First-principles data

When Si4 Ta1 Ti1 W2 in Pmm2, orthorhombic is calculated with vdW-DF2, the formation enthalpy is 0.05 eV per atom.
When LaRu2GeP in I4mm (+1% biaxial strain in the (001) plane) is calculated with HSE06, the theoretical bandgap is 0.00 eV.
We ran HSE06 on Al6 Cu1 Ti1 in P4/mmm, tetragonal and found that its theoretical bandgap is 0.00 eV.
When BaAu2SiSe2Te2 in C2 is calculated with PBEsol, the effective mass of electrons is 0.44 m₀.
We ran HSE06 on Ti1 Zn2 Zr1 in Fm-3m, cubic and found that its cell volume per atom is 17.0 Å³/atom.
We ran r2SCAN on As1 Cd2 P3 Si2 in C2, monoclinic and found that its formation enthalpy is -0.27 eV per atom.
We ran PBEsol on Pd1 Ti1 Zn2 in Pmmn, orthorhombic and found that its K_0 is 141 GPa.
We ran PBEsol on H1 K1 Pd2 in Fd-3m, cubic and found that its formation enthalpy is -0.17 eV per atom.